Crystal  Case  Functional  Remark  Al-F distance at the transition state (a bond that the reaction forms) [Å]  F-H distance at the transition state (a bond that the reaction breaks) [Å]  Lower bound on the transition state's imaginary frequency [cm-1]
AlN(0001), with three F for every four top Al atoms  etch step *AlF2 + HF(g) → *AlF2-F + H (on 1 N) (HF splitting its H-F bond), cell area 1.00 nm²  r²SCAN+rVV10  the polar slab has an unscreened field  1.80  1.08  707